Calculated properties

One impact of a neutral 50 eV Ar atom on CH3/Si(111) at full coverage, one CH3 per surface Si atom (impact along the surface normal, b = 1.03 Å relative to H 2.3 Å above the top and b = 1.30 Å relative to H 2.3 Å above the top, slab at 0 K, depths from the host's highest atom, sign negative above it) was studied in r2SCAN molecular dynamics (remark: one trajectory, not a mean), where its E_k(slab) after 327.4 fs equals 10.89 eV.

Within r2SCAN molecular dynamics, one impact of a neutral 25 eV Ar atom on SiO2(101) (α-cristobalite) with OCH3 at 4.9 per nm² (along the surface normal, aiming point 0.1 Å from the uppermost Si atom, trajectory missing H 1.9 Å above the top by 1.24 Å and C 0.8 Å above the top by 1.33 Å, 0 K slab, depth d > 0 below the host's highest atom, d < 0 above it) (remark: the total energy wasn't well conserved; one trajectory, not a mean) is found to have an E_k(slab) after 42.2 fs of 10.31 eV, an E_k(slab) after 72.1 fs of 6.20 eV, an E_k(slab) after 111.7 fs of 9.90 eV, an E_k(slab) after 189.6 fs of 9.45 eV, an E_k(slab) after 250 fs of 7.95 eV and an E_k(slab) after 290.1 fs of 7.77 eV.

Within r2SCAN molecular dynamics, one impact of a neutral 25 eV Ar atom on fluorinated m-HfO2(-111) holding 18.3 F/nm², after 4.6/nm² exchanges of O for 2 F (normal incidence (θ = 0°), target point 0.1 Å from the highest Hf atom, passing 1.35 Å from F 1.2 Å above the top and 1.67 Å from F 1.0 Å above the top, slab held at 0 K, depth below the uppermost host atom (negative values above it)) (remark: the total energy wasn't well conserved; one trajectory, not a mean) is found to have an E_k(slab) after 42.8 fs of 11.97 eV, an E_k(slab) after 53.2 fs of 9.47 eV, an E_k(slab) after 64 fs of 8.31 eV, an E_k(slab) after 74.9 fs of 9.06 eV, an E_k(slab) after 115.3 fs of 8.89 eV and an E_k(slab) after 407.6 fs of 6.02 eV.

One impact of a neutral 25 eV H atom on restructured a-Si3N4 with NH2 and NH (θ = 0°, aim point 0.1 Å from the topmost Si atom, impact parameters 0.60 Å to H at 0.7 Å above the top and 0.66 Å to N at the top, T = 0 K, depth positive below the host's topmost atom and negative above) was studied in r2SCAN molecular dynamics (remark: one trajectory, not a mean; a learned potential made the glass), where its E_k(slab) after 22.2 fs equals 2.15 eV, its E_k(slab) after 63.2 fs equals 1.82 eV and its E_k(slab) after 103.6 fs equals 2.60 eV.